DFT results

compound  system  theory  remark  mean energy of the minority-spin In s level in the conduction band (above the valence band edge) [eV]  bottom of the minority-spin In s level in the conduction band (above the valence band edge) [eV]  top of the minority-spin In s level in the conduction band (above the valence band edge) [eV]  filling of the minority-spin In s level in the conduction band [%]  share on In of the minority-spin In s level in the conduction band [%]
F-43m ZnTe host with indium incorporated at 1.56% of the zinc lattice positions (2.8×10²⁰ cm⁻³)  neutral dopant repeated periodically, cell clamped at the dopant-free r2SCAN+rVV10 lattice, SO coupling ignored  LAK on r2SCAN geometries  not checked against measurements  2.42  2.31  2.48  0.0  33